Crystal, Case, Functional, Remark, CQ(⁵¹V) [MHz]
4H-SiC, "substitutional vanadium impurity at the Si site adjacent to a substitutional F impurity at the C site, 4H polytype, charge -1, spin 3/2, on the hexagonal site of Si and the quasi-cubic site of C, about Cs symmetry, nucleus: V with 1 F at 1.97 Å and 3 C at 2.04 to 2.13 Å, part of the defect and with the most spin", DD-PBE0 on HSE06 geometries, not checked against measurements, 7.46